Formula, Symmetry, Case, Functional, Remark, Result
Ba2FeO5, I4mm, spins parallel, DFT-PBEsol, "doubtful: the average over energy may be far from the value at the Fermi level itself, and can even change the other way", density of states within about 0.4 eV of the Fermi energy 0.458 states/eV per atom
Mn5Pb3S8, P3m1, -, DFT-PBEsol, not the ground state, density of states within about 0.4 eV of the Fermi energy 0.377 states/eV per atom; spin polarisation near the Fermi level -26.02 %; largest local magnetic moment (spin contribution) 4.275 μ_B
Pd9CoFe2, P4/mmm, strained +4.5% in shear between [001] and [100], optPBE-vdW, -, density of states within about 0.4 eV of the Fermi energy 1.135 states/eV per atom; spin polarisation near the Fermi level -52.89 %; largest local magnetic moment (spin contribution) 3.192 μ_B
BiSnAu2, P3m1, -, r²SCAN+D3(BJ), -, density of states within about 0.4 eV of the Fermi energy 0.389 states/eV per atom
Co8Ru4W2NbTa, I4mm, -, DFT-r2SCAN, -, density of states within about 0.4 eV of the Fermi energy 0.789 states/eV per atom
Co4SrBaP8, P4/mmm, (001) plane strained biaxially by +1%, TM, -, density of states within about 0.4 eV of the Fermi energy 0.565 states/eV per atom
PtNi2IrSc2, C2/c, strained +3.38% in shear between [001] and [010], vdW-DF2, -, density of states within about 0.4 eV of the Fermi energy 0.861 states/eV per atom
Hf3Nb2Se9Te, P3m1, -, r²SCAN+rVV10, -, density of states within about 0.4 eV of the Fermi energy 0.317 states/eV per atom
Pt18Fe4CrV, I4/mmm, (001) plane strained biaxially by -2.4%, DFT-r2SCAN, not the ground state, density of states within about 0.4 eV of the Fermi energy 0.777 states/eV per atom; spin polarisation near the Fermi level -2.55 %; largest local magnetic moment (spin contribution) 3.585 μ_B; energy difference ΔE with respect to the unstrained lattice 19.02 meV per atom; average in-plane stress (tensile positive) -9.108 GPa
TiY2N3, Cmmm, -, DFT-r2SCAN, -, density of states within about 0.4 eV of the Fermi energy 0.286 states/eV per atom
NbZrSe3Te, Pm, -, MS-PBEl, -, density of states within about 0.4 eV of the Fermi energy 0.491 states/eV per atom
Fe4PdPtB4, P4/m, spins alternating (001) planes, HISS, -, density of states within about 0.4 eV of the Fermi energy 0.290 states/eV per atom; largest local magnetic moment (spin contribution) 3.069 μ_B
Sc6As4TeS, C2/m, uniaxially strained by -1% along [001], DFT-r2SCAN, -, "density of states within about 0.4 eV of the Fermi energy 0.344 states/eV per atom; energy difference ΔE with respect to the unstrained lattice 0.921 meV per atom; σ (uniaxial, tension positive) -1.402 GPa"
AlGa2NAs2, P3m1, constrained to the Ga2AlNP2 lattice, DFT-r2SCAN, -, density of states within about 0.4 eV of the Fermi energy 0.067 states/eV per atom
Pt2NiZn, Pmmm, spins ferromagnetic, LAK, -, density of states within about 0.4 eV of the Fermi energy 0.524 states/eV per atom; spin polarisation near the Fermi level -52.06 %; largest local magnetic moment (spin contribution) 1.114 μ_B
ReWNb2S8, Pmm2, constrained to the Nb2WReSe8 lattice, N12, -, density of states within about 0.4 eV of the Fermi energy 0.504 states/eV per atom; largest local magnetic moment (spin contribution) 0.000 μ_B
Ga3CdZn2Sr3Ba3, Imm2, -, DFT-HSE06, -, density of states within about 0.4 eV of the Fermi energy 0.650 states/eV per atom
HgCd5O6, C2/m, -, DFT-r2SCAN, -, density of states within about 0.4 eV of the Fermi energy 0.247 states/eV per atom
Sc3PtGaAl2SnGe, Ima2, -, DFT-PBEsol, -, density of states within about 0.4 eV of the Fermi energy 0.477 states/eV per atom
Fe3CoN4, Fmm2, -, DFT-r2SCAN, -, density of states within about 0.4 eV of the Fermi energy 0.530 states/eV per atom; energy per atom referenced to the Pc atomic arrangement -0.028 meV per atom
PdCo3Fe, P-1, uniaxially strained by +1.5% along [010], DFT-PBEsol, -, "density of states within about 0.4 eV of the Fermi energy 1.055 states/eV per atom; spin polarisation near the Fermi level -57.55 %; largest local magnetic moment (spin contribution) 2.698 μ_B; energy difference ΔE with respect to the unstrained lattice 1.818 meV per atom; σ (uniaxial, tension positive) 3.333 GPa"
Sc4SbS2, Cmcm, (001) plane strained biaxially by -4.5%, DFT-r2SCAN, -, density of states within about 0.4 eV of the Fermi energy 0.523 states/eV per atom; energy difference ΔE with respect to the unstrained lattice 39.65 meV per atom; average in-plane stress (tensile positive) -7.076 GPa
Sb3Te3O, P63/m, -, DFT-HSE06, doubtful, density of states within about 0.4 eV of the Fermi energy 0.245 states/eV per atom
UNi2B2C, I4/mmm, +0.75% uniaxial strain along [110], BEEF-vdW, -, density of states within about 0.4 eV of the Fermi energy 0.950 states/eV per atom; largest local magnetic moment (spin contribution) 1.525 μ_B